DFT results

Q: What does SOGGA give for a neutral Te monovacancy (V(Te)) in a sheet of InGaSTe (36-atom supercell) (remark: doubtful)?
A: The ionization energy is 5.64 eV.

Task: estimate the r2SCAN+rVV10 result for a neutral Pt monovacancy (V(Pt)) (next to 4 Mn and 8 Pt) in MnCoPt6 (P4/mmm, #123) (32-atom supercell) (remark: not the ground state).
Answer: density of electronic states g(E) within roughly 0.4 eV on either side of the Fermi level 0.749 states/eV per atom, spin polarization near EF -4.87 % and largest on-site spin moment 4.197 μ_B

Task: estimate the r2SCAN result for a neutral N vacancy (site 7 of 8) in YInAl6N8 (Pm) (32-atom cell, from the pure elements).
Answer: formation energy 5.64 eV

Q: What does r2SCAN give for the InAl2C(10-10) surface (P6_3/mmc, #194) (slab thickness = 8.1 Å) (remark: doubtful: the k-mesh, or the interpolation on it, may be too coarse)?
A: The vacuum work function is 3.69 eV.

Task: estimate the HSE06 result for As replacing Ge (As(Ge)) (site 6 of 8) in SnGe2 (Cm, #8) (1 out of 24).
Answer: density of electronic states g(E) within roughly 0.4 eV on either side of the Fermi level 0.133 states/eV per atom

Task: estimate the PBEsol result for Ir replacing Ga (Ir(Ga)) in B1 GaN (1 out of 27).
Answer: substitution energy E_sub 2.31 eV

Q: What does PBEsol give for Ag5Pb2O6 (P-31m, #162)?
A: The density of electronic states g(E) within roughly 0.4 eV on either side of the Fermi level is 0.118 states/eV per atom.

Task: estimate the r2SCAN result for SnCoGe (F-43m, #216).
Answer: density of electronic states g(E) within roughly 0.2 eV on either side of the Fermi level 0.514 states/eV per atom and average electron speed at the Fermi level 5.830 10⁵ m/s

Task: estimate the HSE06 result for a neutral P interstitial in In8P7As (Pmmm) (32-atom cell).
Answer: density of electronic states g(E) within roughly 0.4 eV on either side of the Fermi level 0.209 states/eV per atom

Q: What does N12-SX give for MgZn3Ag2F10 (Cm, #8) (remark: doubtful: it includes the strain energy of another functional's geometry)?
A: The E_mix (ref. Mg2AgF5 and Zn2AgF5, both Cmcm) is 0.084 meV atom⁻¹.

Q: What does r2SCAN give for Co replacing Cu (Co(Cu)) (site 1 of 2) in Pt3Cu4 (R3, #146) (1 out of 16)?
A: The lattice constant a is 7.018 Å, the length of lattice vector c is 6.567 Å, the average nearest-neighbor distance at the 12-coordinate dopant site is 2.654 Å and the relative variation of the volume per atom is 0.075 %.

Task: estimate the HISS result for a neutral Pb-on-Sn antisite (Pb(Sn)) (next to 3 Se) in PbSnSSe (Pm, #6) (32-atom supercell).
Answer: computed widest gap in the density of states around EF 1.240 eV and computed energy separation between the highest filled and lowest empty states 1.240 eV